AgCuSe (P4/nmm): calculated and measured properties

Lattice constant a. Calculations give 4.068 Å with PBEsol. In the lab it is 4.08 Å (Cu2Sb type) and 4.07 Å (eucairite).

Density. Calculations give 8.223 g/cm³ with PBEsol, 8.04 g/cm³ with r2SCAN+rVV10 and 7.9 g/cm³ with r2SCAN. Measurements give 7.91 g/cm³ (tetragonal).

Lattice constant c. Calculations give 6.112 Å with PBEsol. In the lab it is 6.29 Å (Cu2Sb type).